DFT results

transition-state theory on HSE06-D3(BJ)//r2SCAN+rVV10 predicts that the etch step (*Si)SiBr3 → *SiBr + SiBr2(g) (SiBr2 leaving; once the site has reacted with 2 HBr) on silicon (100)-(2×1) with a single bromine on each dimer atom (1.18 nm² cell) (remark: r2SCAN+rVV10 missed its lab check on barriers; includes the strain of a crowded layer) has a lg(k/s⁻¹) for passage over the barrier at 25 °C of -9.0, a lg(k/s⁻¹) for passage over the barrier at 250 °C of 0.6 and a lg(k/s⁻¹) for passage over the barrier at 600 °C of 5.8. transition-state theory on RPBE//r2SCAN+rVV10 gives the reaction O-H* + SiMe3(OEt) → O-SiMe3* + EtOH (first ligand exchange) on amorphous SiO2 surface with an OH density of 4.1 nm⁻² (1.45 nm² cell) (remark: r2SCAN+rVV10 missed its lab check on barriers; one patch of a glass that a learned potential made) a log10 k_ads→TS (k in s⁻¹) at 100 °C of -11.5. transition-state theory on RPBE//r2SCAN+rVV10 predicts that the reaction Ge (adatom) + Si (top layer) → Ge (top layer) + Si (adatom) (an adatom's exchange into the top layer) on clean Si(001)-2×1 (2.36 nm² cell) (remark: not checked against measurements; a bare dimer is flat rather than buckled in some state; a structure isn't fully relaxed; its electronic state is in doubt; the path was followed in a higher electronic state) has a log10[k(400 °C)/s⁻¹] of 2.8, a log10[k(600 °C)/s⁻¹] of 5.1, a log10[k(800 °C)/s⁻¹] of 6.5 and a log10[k(1000 °C)/s⁻¹] of 7.5.